DFT results

crystal & symmetry & system & method & result & experimental value \\
\hline
PbBi4Te7 & P-3m1 & - & optB86b-vdW & density 7.74 g/cm³; energy relative to the most stable decomposition products 1 meV/atom & density 7.89 g/cm³ (kochkarite, calculated from X-ray cell) \\
Cr3Si-type Nb₃Pt & - & - & r2SCAN & bulk elastic modulus 216 GPa & - \\
Hf₂Zr₃Ge₂Sb₂ & Cmcm, No. 63 & - & r2SCAN+rVV10 & formation energy -0.8 eV per atom & - \\
Fe₇Ni₃ & C2/m, No. 12 & (510) face & r2SCAN & specific surface energy 2.3 J/m2 & - \\
Li₂TaN₂F & P3̄m1, No. 164 & (011̄3) face & r2SCAN+rVV10 & specific surface energy 1.1 J/m2 & - \\
In₈Se & I4/mmm, No. 139 & (210) face & r2SCAN+rVV10 & specific surface energy 0.4 J/m2 & - \\
GeV₃O₉ & P4/ncc, No. 130 & - & r2SCAN+U & shear modulus μ 27 GPa; E 56 GPa & - \\
Tc₂Si & I4/mmm, No. 139 & - & anisotropic Eliashberg theory in PBEsol & superconducting transition temperature from anisotropic Eliashberg theory 1.1 K & - \\
Ti3N & R-3c & (11-26) surface & r2SCAN & work function 3.3 eV & - \\
K2CdSnO4 & C2 & - & r2SCAN & computed min. direct gap 2.18 eV & - \\
AgMgGaTe3 & Cm & - & r2SCAN & electron-phonon coupling strength calculated with r2SCAN at a hole concentration of 0.1 per atom 0.21; ω_log (r2SCAN, 0.1 holes/atom) 6.8 meV; superconducting critical temperature T_c at a hole doping of 0.1 per atom (anisotropic theory, r2SCAN) 0.0 K; superconducting critical temperature T_c at a hole concentration of 0.1 per atom in r2SCAN 0.0 K & - \\
LaCrO₄ & P2₁/c, No. 14 & - & r2SCAN+U & formation energy -2.8 eV per atom & - \\